Computed values

[BEEF-vdW on rev-vdW-DF2 geometries] bare RuAl(110), ordered monolayer of the sulfonic acid C8H18O3S (R-SO3H → RSO3* + ½ H2, R = octyl) (remark: this kind of calculation missed its lab check; r2SCAN+rVV10's magnetism here may be an artefact): grafting density that minimizes the energy per molecule (candidates 3.19 and 3.99) = 3.99 molecules/nm²